- Li1 Rb2 Ta1 Te4 in Fddd, orthorhombic: r2SCAN+rVV10 Rb 4p orbital occupancy per atom 6.0, mean energy of the filled rubidium 4p states measured from the valence band edge -11.36 eV, Ta 5d orbital occupancy per atom 3.9, mean energy of the filled tantalum 5d states measured from the valence band edge -2.23 eV, Te 5s orbital occupancy per atom 1.8, mean energy of the filled tellurium 5s states measured from the valence band edge -10.30 eV
- Ga1 Sn1 Ti6 in Pm-3, cubic: r²SCAN Ti 3d orbital occupancy per atom 2.9, centroid of the occupied Ti 3d PDOS (EF = 0) -1.28 eV, Ga 4s orbital occupancy per atom 1.2, centroid of the occupied Ga 4s PDOS (EF = 0) -6.74 eV, Ga 4p orbital occupancy per atom 2.9, centroid of the occupied Ga 4p PDOS (EF = 0) -2.23 eV
- Ba1 In1 Nb1 O6 Sr1 in F-43m, cubic: r²SCAN Ba 5p orbital occupancy per atom 5.9, mean energy of the filled barium 5p states measured from the valence band edge -10.37 eV, In 5s orbital occupancy per atom 0.5, mean energy of the filled indium 5s states measured from the valence band edge -5.31 eV, In 5p orbital occupancy per atom 0.7, mean energy of the filled indium 5p states measured from the valence band edge -3.34 eV
- Ge2 Rh3 Sr2 in Pmma, orthorhombic: r²SCAN Rh 4d orbital occupancy per atom 8.6, centroid of the occupied Rh 4d PDOS (EF = 0) -2.26 eV, Ge 4s orbital occupancy per atom 1.5, centroid of the occupied Ge 4s PDOS (EF = 0) -8.94 eV, Ge 4p orbital occupancy per atom 3.1, centroid of the occupied Ge 4p PDOS (EF = 0) -3.07 eV
- Ba7 O1 Sb4 in C2/m, monoclinic: r2SCAN+rVV10 O 2p orbital occupancy per atom 5.3, mean energy of the filled oxygen 2p states measured from the valence band edge -2.20 eV
- Ag2 Ca1 Sr1 in P4/mmm, tetragonal: r²SCAN Ag 4d orbital occupancy per atom 9.9, centroid of the occupied Ag 4d PDOS (EF = 0) -5.02 eV
- Hf1 O6 Sr2 Ti1 in Fm-3m, cubic: r²SCAN Hf 5d orbital occupancy per atom 1.8, mean energy of the filled hafnium 5d states measured from the valence band edge -3.18 eV, Ti 3d orbital occupancy per atom 2.0, mean energy of the filled titanium 3d states measured from the valence band edge -3.25 eV, O 2p orbital occupancy per atom 5.1, mean energy of the filled oxygen 2p states measured from the valence band edge -2.11 eV
- Cl2 Cr1 Fe1 O2 in Pmm2, orthorhombic: r2SCAN+U+rVV10 Cl 3p orbital occupancy per atom 5.4, mean energy of the filled chlorine 3p states measured from the valence band edge -2.78 eV
- Ag3 Ba2 Bi4 Sn1 in P-4m2, tetragonal: r2SCAN+rVV10 Ba 5p orbital occupancy per atom 6.0, centroid of the occupied Ba 5p PDOS (EF = 0) -14.42 eV, Ag 4d orbital occupancy per atom 9.9, centroid of the occupied Ag 4d PDOS (EF = 0) -4.97 eV, Sn 5s orbital occupancy per atom 1.7, centroid of the occupied Sn 5s PDOS (EF = 0) -7.12 eV
- Cs3 Pr2 Tb1 Te6 in C2/m, monoclinic: r2SCAN+rVV10 Te 5p orbital occupancy per atom 4.8, mean energy of the filled tellurium 5p states measured from the valence band edge -1.48 eV
- As1 Mg2 P3 Si2 in C2, monoclinic: r²SCAN Si 3p orbital occupancy per atom 2.4, As 4s orbital occupancy per atom 1.6, mean energy of the filled arsenic 4s states measured from the valence band edge -10.30 eV, As 4p orbital occupancy per atom 4.2, mean energy of the filled arsenic 4p states measured from the valence band edge -2.10 eV, P 3p orbital occupancy per atom 4.2
- KSb2(PO4)(SO4)2 in P-1: r²SCAN K 3p orbital occupancy per atom 6.0, mean energy of the filled potassium 3p states measured from the valence band edge -11.18 eV, Sb 5s orbital occupancy per atom 1.7, mean energy of the filled antimony 5s states measured from the valence band edge -5.58 eV, Sb 5p orbital occupancy per atom 1.4, mean energy of the filled antimony 5p states measured from the valence band edge -4.59 eV
- Bi2 K3 S6 Y1 in C2/m, monoclinic: r2SCAN+rVV10 S 3p orbital occupancy per atom 4.9, mean energy of the filled sulfur 3p states measured from the valence band edge -1.68 eV
- Ca1 Cd1 F6 Na2 in P21/c, monoclinic: r²SCAN Cd 4d orbital occupancy per atom 9.9, mean energy of the filled cadmium 4d states measured from the valence band edge -4.50 eV, F 2p orbital occupancy per atom 5.8, mean energy of the filled fluorine 2p states measured from the valence band edge -1.34 eV
- Ba2AuIn2 in Amm2: r²SCAN In 5p orbital occupancy per atom 2.6, centroid of the occupied In 5p PDOS (EF = 0) -1.46 eV
- Ti2MnGa2 in P4/mbm: r²SCAN Ti 3d orbital occupancy per atom 2.9, centroid of the occupied Ti 3d PDOS (EF = 0) -1.42 eV, Mn 3d orbital occupancy per atom 5.6, centroid of the occupied Mn 3d PDOS (EF = 0) -2.66 eV, Ga 4s orbital occupancy per atom 1.2, centroid of the occupied Ga 4s PDOS (EF = 0) -6.91 eV